HSE06@PBE gives ordered Sn0.125Si0.875 [P-4m2] a calculated direct gap Eg,dir of 0.851 eV.

In experiments on C (diamond, Fd-3m) at ambient pressure, the smallest direct gap is 7.2 eV (298 K). HSE06@PBE predicts that C [Fd-3m] (at 12 GPa) has a calculated direct gap Eg,dir of 7.025 eV.

LDA predicts that NaInSe2 [R-3m] (at 1 GPa) has a calculated direct gap Eg,dir of 1.248 eV.

GGA-PBE predicts that Zn2SSe [P-4m2] (-3% biaxial strain in the (001) plane) has a calculated direct gap Eg,dir of 1.682 eV.

Measurements on SrS (Fm-3m) find a smallest direct gap of 4.83 eV (NaCl type, single crystal, 2 K, direct gap at X point). PBE0@PBE gives rock-salt SrS [Fm-3m] a calculated direct gap Eg,dir of 4.708 eV.

HSE06+D3(BJ) predicts that antifluorite Na2Se has a calculated direct gap Eg,dir of 3.032 eV.

GW (G0W0 from PBEsol) predicts that AlBN2 [R3m] has a calculated direct gap Eg,dir of 5.343 eV.

Measurements on unstrained BAs (F-43m) find a smallest direct gap of 4.12 eV (298 K, ellipsometry). GFN1-xTB (tight binding) predicts that cubic BAs (uniaxial [111] strain of +1.2%) has a calculated direct gap Eg,dir of 3.242 eV.